DFT results

Cr1 Mn2 O6 Sb1 (P2_1/c), at 600 K | r2SCAN+U | κ_lat 2.3 W m-1 K-1 | κ_lat without phonon-isotope scattering 2.3 W m-1 K-1 | lattice thermal conductivity κL for 100 nm grains 2.0 W m-1 K-1 | lattice contribution to the thermal diffusivity 0.65 mm²/s | constant-volume heat capacity 3.61 MJ/(m³ K) | heat-capacity-weighted anharmonic linewidth-to-frequency ratio in percent 6.9